When SiCl$_4$ on clean Mo(110) (adsorbed without dissociation, 0.89/nm²) is calculated with r2SCAN+rVV10 (remark: at best metastable, as a reacted form is lower in r2SCAN+rVV10), the shortest bond from adsorbate Cl to surface Mo is 2.75 Å and the largest-magnitude change in Si-Cl bond length on adsorption (signed) is 0.025 Å.